First-principles data

| crystal | space group | theory | remark | result | experiment |
|---|---|---|---|---|---|
| intermetallic SrIr4In6 | I-42m, tetragonal | DFT (r2SCAN) | - | calculated band gap with spin-orbit coupling 0.00 eV | - |
| Te (tellurium) | R-3m, rhombohedral | r2SCAN+rVV10 shifted to the HSE06 gap | - | refractive index at 589 nm (across c) 4.47; refractive index at 589 nm (along c) 6.72 | Te (P3121): refractive index 4.796 (single crystal, at 10000 nm, in the basal plane, 298 K); Te (trigonal, P3121): refractive index 6.25 (single crystal, along c, approximate, over 4 to 8 um) |
| AgZn3Ga3 | P63/m | DFT (r2SCAN) | - | reflectance (450 nm) 88 %; reflectance (550 nm) 88 %; reflectance (633 nm) 88 %; reflectance (650 nm) 88 % | - |
| Cs2Pd3ThS6 (cesium palladium thorium sulfide) | Fmmm, orthorhombic | r2SCAN+rVV10 | - | energy above hull 0.0 meV/atom; cohesive energy 4.57 eV/atom; density 5.23 g/cm³; formation energy with spin-orbit coupling -1.260 eV/atom | - |
| C6H13O3PSe | Cc, monoclinic | r2SCAN+rVV10 | - | electron effective mass 3.00 m_e | - |
| C18H24CuN2O16S2 | P-1, triclinic | r2SCAN+rVV10 | - | magnetisation 0.020 T | - |
| C20H8Br2O2 | P21/c, monoclinic | r2SCAN+rVV10 | - | mean Bader basin volume (C) 9.8 Å³; mean Bader basin volume (H) 6.3 Å³; mean Bader basin volume (O) 18.6 Å³; mean Bader basin volume (Br) 34.1 Å³ | - |
| Mn3In2Br8 (manganese indium bromide) | C2/m, monoclinic | r2SCAN+U+rVV10 | - | magnetic moment 0.0 μB/atom | - |
| Ra2Cu2NpS5 (radium copper neptunium sulfide) | C2/m, monoclinic | DFT (r2SCAN) | - | band centre from the valence band top (filled shells, S 3p) -2.95 eV | - |
| CrVI4 (chromium vanadium iodide) | P-1, triclinic | r2SCAN+U+rVV10 | - | quadrupole coupling size (V) 1.30 MHz; highest NQR line (V) 0.265 MHz | - |
| Ra2CmRuO6 | Fm-3m | DFT (r2SCAN) | - | electron density of states mass 0.84 m_e; effective density of conduction states at 300 K 1.9e+19 per cm³; distance to the next conduction band of its spin 0.92 eV; distance to the conduction bottom of the other spin 2.59 eV; hole mass 0.82 m_e; hole density of states mass 1.9 m_e | - |
| YFeGe2O7 | C2/m, monoclinic | r2SCAN+U | - | bulk modulus 117 GPa | - |
| SrFe3(CO3)4 | R3 | hybrid DFT (HSE06) | - | sizes of the largest moments within atomic spheres (Fe) 3.47 μB | - |
| Ba2Sb2O2Se3 | C2/m | r2SCAN+rVV10 | - | electron mass (along b) 0.15 m_e; electron mass (at 3° from the normal to the bc plane) 2.1 m_e; electron mass (at 3° from c) 7.8 m_e | - |
| LaBO3 | Pnma | r2SCAN+SOC | - | valence spin splitting 0.00 meV; valence spin splitting coefficient α 0.00 eV Å; conduction spin splitting 0.00 meV; conduction spin splitting coefficient α 0.00 eV Å | - |
| intermetallic Ba2PdIn3 | Cm, monoclinic | DFT (r2SCAN) | metallic, and in good metals electrons carry most of the heat | bulk over shear modulus 2.45; longitudinal sound speed 2.87 km/s; transverse sound speed 1.48 km/s; mean sound speed 1.65 km/s; Debye temperature 157 K; minimum lattice thermal conductivity 0.33 W/(m K) | - |
| Y8Sn5Sb (yttrium tin antimonide) | I-4, tetragonal | DFT (r2SCAN) | - | states at the Fermi level per eV per atom of its element (Y 4d) 1.04; states at the Fermi level per eV per atom of its element (Sn 5s) 0.007; states at the Fermi level per eV per atom of its element (Sn 5p) 0.068; states at the Fermi level per eV per atom of its element (Sb 5s) 0.007; states at the Fermi level per eV per atom of its element (Sb 5p) 0.051 | - |
| Rb3HBrCl | P21/m | r2SCAN+rVV10 | - | quadrupole coupling size (Br) 2.76 MHz; highest NQR line (Br) 1.42 MHz; field gradient Vzz (Cl) 0.35 ×10²¹ V/m²; field gradient's asymmetry (Cl) 0.09; quadrupole coupling size (Cl) 0.692 MHz; highest NQR line (Cl) 0.347 MHz | - |
| CaCN2 (calcium cyanamide) | R-3m, rhombohedral | r2SCAN shifted to the HSE06 gap | - | refractive index at long wavelengths 1.83; electronic permittivity 3.36; refractive index at 589 nm 1.87; birefringence at long wavelengths 0.562; birefringence at 589 nm 0.610; Abbe number 32 | - |
| Y6PtSe3S2 | C2/m, monoclinic | DFT (r2SCAN) | - | interband ε2 (3 eV) 2.7; interband ε2 (5 eV) 6.2 | - |
| ScZr3N | P21/c | DFT (r2SCAN) | - | nearest neighbours (Zr–N) 2.24 Å; nearest neighbours (Sc–Zr) 3.20 Å | - |
| Rb2KCdF5 | Immm | DFT (r2SCAN) | - | formation energy -2.7 eV/atom | - |
| BaZnH4 (barium zinc hydride) | I41/amd, tetragonal | DFT (r2SCAN) | - | distance to the next valence band 1.10 eV | - |
| CoRuIr2 | I4/mmm | DFT (r2SCAN) | - | site moments (Co) 1.87 μB; site moments (Ru) 0.19 μB; site moments (Ir) 0.18 μB | - |